First-principles data

Q: What does PET-OMAD-S (machine-learned potential) give for Mo1 Sb4 V1 in Cm, No. 8?
A: The wavenumber of the lowest-lying optical phonon at the Brillouin zone centre (negative if imaginary) is 97.79 cm-1.

Q: What does GGA-PBEsol give for ordered LaOCl0.5I0.5 in P4mm, No. 99?
A: The wavenumber of the lowest-lying optical phonon at the Brillouin zone centre (negative if imaginary) is 73.64 cm-1, the average lattice thermal conductivity at 300 K is 3.626 W m⁻¹ K⁻¹, the κ_lat ⊥ c at 300 K is 4.990 W m⁻¹ K⁻¹, the phonon thermal conductivity along the c-axis at 300 K is 0.899 W m⁻¹ K⁻¹ and the κ_l,avg (300 K, no isotope scattering) is 3.639 W m⁻¹ K⁻¹.

Q: What does r2SCAN+D4 give for Cs1 F5 Ga1 Rb1 in Pmmm, No. 47?
A: The wavenumber of the lowest-lying optical phonon at the Brillouin zone centre (negative if imaginary) is 54.33 cm-1, the one-third of the trace of the high-frequency dielectric tensor is 2.002 and the long-wavelength refractive index n_∞ averaged over polarisation directions is 1.415.

Q: What does rev-vdW-DF2 give for As2 Bi1 La3 in Immm, No. 71?
A: The wavenumber of the lowest-lying optical phonon at the Brillouin zone centre (negative if imaginary) is 63.04 cm-1.

Task: estimate the GGA-PBEsol result for CrB-type NbB.
Answer: wavenumber of the lowest-lying optical phonon at the Brillouin zone centre (negative if imaginary) 229.3 cm-1

Task: estimate the MACE-MPA-0 (machine-learned potential) result for ordered W0.5Mo0.5Si0.5Ge1.5 in Cm, No. 8 (uniaxial [100] strain of -0.5%).
Answer: wavenumber of the lowest-lying optical phonon at the Brillouin zone centre (negative if imaginary) 123.3 cm-1

Q: What does r²SCAN give for Co1 Si2 Zr1 in R-3m, No. 166?
A: The wavenumber of the lowest-lying optical phonon at the Brillouin zone centre (negative if imaginary) is 186.4 cm-1, the ρ_ph(300 K) in the ab plane is 18.88 μΩ·cm, the phonon-limited resistivity along the c axis at 300 K is 35.52 μΩ·cm, the electron-phonon coupling constant λ is 0.418 and the electronic mean free path ℓ at 300 K is 5.247 nm.

Q: What does r²SCAN give for C3 Ti5 V1 in P31m, No. 157?
A: The wavenumber of the lowest-lying optical phonon at the Brillouin zone centre (negative if imaginary) is 191.4 cm-1.